Calculated properties

HSE06 hybrid DFT run on orthorhombic TlCu2SbS4 (space group C222) finished: calculated band gap = 0.87 eV
TASK run on BeCN2 (space group Amm2) finished: calculated band gap = 2.89 eV
GW (G0W0@r2SCAN) run on tetragonal K2PtH4 (space group P4/mmm) finished: calculated band gap = 3.29 eV
HSE06 hybrid DFT run on cubic Sc3PS3 (space group Pm-3m) finished: calculated band gap = 0.48 eV
r2SCAN+rVV10 run on tetragonal Ba4GaSb3O12 (space group I4_1/amd) finished: calculated band gap = 0.61 eV
r2SCANh run on rhombohedral PbBiTe4 (space group R-3m) finished: calculated band gap = 0.87 eV
HSE06 hybrid DFT run on Mg4HgCd2ZnSb16 (space group I222) finished: calculated band gap = 0.92 eV
HSE06 hybrid DFT run on monoclinic Rb2TiIr2WO12 (space group Cm) finished: calculated band gap = 1.43 eV
G0W0 with spin-orbit coupling run on cubic RaGe2Te3Se2 (space group Fd-3m) finished: calculated band gap = 1.60 eV
r2SCAN meta-GGA run on Zr2OsIrSb2 (space group P-4m2) finished: calculated band gap = 0.00 eV
r2SCANh run on tetragonal Ge4SiO4Te2S4 (space group I-4) finished: calculated band gap = 3.19 eV
PBE0 run on rhombohedral CsReO4 (caesium perrhenate) (space group R3) finished: calculated band gap = 7.03 eV
r2SCANh run on Ni4In7SnO16 (space group P2/m) finished: calculated band gap = 0.00 eV
HSE06 hybrid DFT run on tetragonal InAl4As5 (space group I-4) finished: calculated band gap = 2.14 eV
r2SCAN meta-GGA run on rhombohedral LiCa2Pd3 (space group R-3m) finished: calculated band gap = 0.00 eV
HSE06 hybrid DFT run on Ca2Be3N3F (space group Cmce) finished: calculated band gap = 3.76 eV
HSE06 hybrid DFT run on tetragonal NaInTe2 (space group I-42d) finished: calculated band gap = 2.12 eV
r2SCAN+rVV10 run on tetragonal Ta2N3 (space group P-4m2) finished: calculated band gap = 0.00 eV
HSEsol run on famatinite Ga3AlAs4 finished: calculated band gap = 1.75 eV [expt.: Ga0.75Al0.25As (alloy, F-43m): band gap = 1.81 eV (film, 300 K, direct, reflectivity)]
DD-r2SCANH with spin-orbit coupling run on Tl2Sn2TeS4 (space group C2/c) finished: calculated band gap = 2.07 eV
HSE06 hybrid DFT run on Ba2LaTaO6 (space group P21/c) finished: calculated band gap = 5.12 eV
DD-r2SCANH with spin-orbit coupling run on MgMoTeO6 (space group P21212) finished: calculated band gap = 5.01 eV
r2SCAN meta-GGA run on cubic Ge4CO6 (space group F-43m) finished: calculated band gap = 4.29 eV
HSE06 hybrid DFT run on Pb2HfTiO6 (space group P4mm) finished: calculated band gap = 3.50 eV
HSE06 hybrid DFT run on tetragonal RhTiSbO6 (space group P4_2nm) finished: calculated band gap = 2.76 eV
r2SCAN meta-GGA run on orthorhombic ScMg3B8 (space group Fmmm) finished: calculated band gap = 0.00 eV
r2SCAN meta-GGA run on monoclinic HfNb2Cu (space group C2/m) finished: calculated band gap = 0.00 eV
HSE06 hybrid DFT run on orthorhombic Cs2YAuBi2 (space group Ibam) finished: calculated band gap = 1.50 eV
HSE06 hybrid DFT run on triclinic CH2O2F2·HF (space group P-1) finished: calculated band gap = 9.63 eV
r2SCAN meta-GGA run on hexagonal Sn6SiO8 (space group P6_3mc) finished: calculated band gap = 2.09 eV
r2SCAN+D4 run on monoclinic HgNO2 (mercury(I) nitrite) (space group P2_1/c) finished: calculated band gap = 2.26 eV
HSE06 hybrid DFT run on Gd8W9Mo3O48 (space group R3) finished: calculated band gap = 5.89 eV